Formula  Symmetry  Case  Method  Energy of substitution [eV]
Y₃Tl  R3̄m  substitutional indium impurity at the thallium site (In_Tl), (111)-oriented, in-plane biaxial strain of +0.75%, 1 of 9 sites doped  MACE-MPA-0 (machine-learned potential)  -0.35